Calculated properties

formula	case	method	remark	result
the reaction SiHSiH* → 2 SiH* on Rh(100)	-	harmonic transition-state theory on r2SCAN+rVV10//rev-vdW-DF2	the same calculation in rev-vdW-DF2 missed its lab check on barriers; an adsorbate has partly split	log10 k_fwd (s⁻¹) at 200 °C -0.3; log10 k_fwd (s⁻¹) at 300 °C 2.1; log10 k_fwd (s⁻¹) at 400 °C 3.7
the reaction HCOOH* → CHOH* + O* on Ir(211) precovered with 1.6 (Cp) per nm²	1.82 nm² cell	harmonic transition-state theory on rev-vdW-DF2	this method missed its lab check on clean surfaces' barriers	log10 k_fwd (s⁻¹) at 200 °C 6.1; log10 k_fwd (s⁻¹) at 300 °C 7.2; log10 k_fwd (s⁻¹) at 400 °C 7.9; log10 of the reverse rate constant in s⁻¹ at 300 °C, per site at unit coverages 1.7